Calculated properties

thermal ALD cycle Mo(C₆H₆)₂ / purge / O₂ / purge for Mo on Mo(110), doses: 10 Pa for 2 s then 100 Pa for 10 s, with 5 s purges by a mean-field microkinetic model on r2SCAN+rVV10//rev-vdW-DF2 (worse than guessing on published processes) (remark: this model missed its lab check; the model has no sink for the precursor's carbon, so any that stays limits growth; saturation is unsure, as dense layers rebuild the surface; no growth of Mo, with solid MoO2 favoured; that may be false, as this functional puts deposition too far uphill; the lack of growth may be false, as a ligand can't leave in the model) => net number of Mo atoms deposited per unit area per cycle at 100 °C 0.00 atoms/nm², net number of Mo atoms deposited per unit area per cycle at 200 °C 0.00 atoms/nm², net number of Mo atoms deposited per unit area per cycle at 300 °C 0.00 atoms/nm²